Within r2SCAN meta-GGA, SrAg2IrF8 (P2/m) is found to have an average distance from the Sr site to its 8 nearest neighbors of 2.536 Å.